Computed values

Compound & System & Method & Remark & Bader atomic charge q(P) in the electronic ground state [e] & Bader charge on P in the core-hole state, including the charge of the hole [e] & ΔN$_{Bader}$ of the adsorbate (core-hole state minus ground state, overestimates charge transfer) \\
\hline
uncovered (0001) face of cobalt & P atom (bonded to 3 H, and to 2 Co of the surface) of intact adsorbed PH3, adsorbed at a surface density of 1.19 × 10¹⁴ per cm² & r²SCAN on r²SCAN+rVV10 geometries & at best metastable, as a reacted form is lower & 1.04 & 0.02 & 0.92 \\